Computed values

crystal, symmetry, case, theory, remark, result
silver antimonate (AgSbO3), "P4/mbm, #127", -, MACE-MPA-0 (machine-learned potential), -, formation enthalpy -1.03 eV/atom
InAg3(10-10) slab, "P-3m1, #164", 5.2-Å-thick slab, r²SCAN, doubtful, work function φ 4.34 eV
CrNaSe2, -, "(11-20) thin film, thickness: approx. 8 Å, indexing: ordered cell", HSE06, -, net spin moment 0.75 μB per atom
Ti6Ni16Ge7, Fm-3m, "Mn substituting for Ti, 1 in 6", PBEsol, -, a 11.24 Å; mean distance between the dopant and its 17 nearest neighbours 2.905 Å; atomic volume change ΔΩ/Ω0 -0.348 %
CuPt-type AlInP2, -, -, PBEsol, -, a 4.010 Å; c-axis length 19.66 Å; mass density 3.708 g/cm3; average nearest-neighbor distance 2.408 Å; minimum distance between any two atoms 2.355 Å
Fe2B, I4/mcm, "C substituting for B, 6.25% C", PBEsol, -, electronic density of states near the Fermi level (within about 0.4 eV) 0.869 states/eV per atom; spin polarization ratio near the Fermi energy -7.39 %; net magnetic moment of the simulation cell (spin only) 52.11 μB; highest spin moment of any atom 1.676 μB
AlGa2InO6, "R3, #146", "Pb at the Al position, 1 out of 4", PBEsol+D3(BJ), doubtful: it includes the strain energy of another functional's geometry, ΔE_sub 6.70 eV
BaSrH3NO6, P-6, -, MACE-MPA-0 (machine-learned potential), doubtful: the cell and its end members may not have kept one structure, energy relative to the composition-weighted average of Ba2H3NO6 and Sr2H3NO6 in their P-62m forms 3.273 meV/atom
Co2PdPtGe4, "Pm, #6", -, PBE, -, electronic density of states near the Fermi level (within about 0.4 eV) 0.385 states/eV per atom
cubic strontium stannate, "Pm-3m, #221", -, rigid-ion Morse (force field), -, bulk modulus K 155 GPa
In3PAsSb, Cm, "(010) surface, 6.5 Å film", r²SCAN, -, average nearest-neighbor distance 2.612 Å; height difference between the highest and lowest nuclei in the film 5.143 Å; minimum distance between any two atoms 2.521 Å
In4Se3S, "Cm, #8", -, PBEsol+D3, -, calculated VBM–CBM gap 0.24 eV